{"formula": "Cs2MnPdCl6", "sg": "No. 63", "xc": "r²SCAN+U+rVV10", "theoretical density [g cm⁻³]": 4.14, "energy relative to competing phases [meV atom⁻¹]": 15}
{"formula": "Eu2BrClF2", "sg": "P4mm", "xc": "r²SCAN", "remark": "the magnetic order is undecided", "total magnetic moment per atom [μB per atom]": 2.33}
{"formula": "lanthanum oxysulfate", "sg": "No. 121", "measured": "La2O2(SO4) (monoclinic, C2/c): band gap = 5.3 eV", "xc": "HSE", "calculated smallest direct gap [eV]": 6.78}
{"formula": "CsZn2AuSe3", "sg": "P2221", "xc": "r²SCAN", "theoretical density [g cm⁻³]": 6.09, "energy relative to competing phases [meV atom⁻¹]": 78, "cohesive energy [eV per atom]": 2.89}
{"formula": "CsBaCuF5", "sg": "C2/c", "xc": "r²SCAN", "heat of formation [eV per atom]": -2.91}
{"formula": "MnCuGe", "sg": "No. 63", "xc": "r²SCAN", "highest magnetic moment on any atom [μB]": 3.50, "μ0M [T]": 0.00, "abs((N_↑ − N_↓)/(N_↑ + N_↓)) at EF [%]": 0.0, "energetic preference for ferromagnetism over the lowest-lying alternative ordering [meV per magnetic atom]": -74}
{"formula": "NaBiSe2", "sg": "No. 166", "xc": "r²SCAN+rVV10", "energy cost of selenium loss to the elemental solid [eV per Se atom]": 1.04, "relative mass loss Δm/m0 for the first Se removal step [%]": 30.4}
{"formula": "Li2Ti3Ag5", "sg": "P4/nmm", "xc": "GGA-PBEsol", "heat of formation [eV per atom]": -0.09}
{"formula": "CaRhAs", "sg": "I41md", "xc": "r²SCAN", "cell volume per atom [Å³ per atom]": 20.9}
{"formula": "NaFeF4", "sg": "Cmmm", "xc": "r²SCAN+U", "highest magnetic moment on any atom [μB]": 4.02, "μ0M [T]": 0.00, "energetic preference for ferromagnetism over the lowest-lying alternative ordering [meV per magnetic atom]": -9}
{"formula": "Au2InGa", "sg": "No. 194", "xc": "r²SCAN", "total magnetic moment per atom [μB per atom]": 0.00}
{"formula": "KAgO2", "sg": "No. 63", "xc": "HSE", "calculated smallest direct gap [eV]": 3.08}
{"formula": "LiMgZrF6", "sg": "No. 149", "xc": "r²SCAN", "theoretical density [g cm⁻³]": 3.80, "cohesive energy [eV per atom]": 5.16}
{"formula": "Cr5O4F8", "sg": "Cm", "xc": "r²SCAN+U", "cell volume per atom [Å³ per atom]": 10.8}
{"formula": "Rb2EuCuCl6", "sg": "No. 139", "xc": "r²SCAN+rVV10", "theoretical density [g cm⁻³]": 3.60, "energy relative to competing phases [meV atom⁻¹]": 15, "cohesive energy [eV per atom]": 3.66, "density of states at the Fermi energy [per eV per atom]": 0.44}
{"formula": "Cu3Au2O6", "sg": "C2", "xc": "r²SCAN", "cell volume per atom [Å³ per atom]": 12.5}